DFT results

Ni2PdSb4 (C2/m)
functional: DFT-PBEsol
E_form: -0.24 eV/atom

Sc2TiSiO7 (Cm), (010) surface, 8.6 Å film
functional: rigid-ion Morse (force field)
surface energy σ: 1.52 J/m2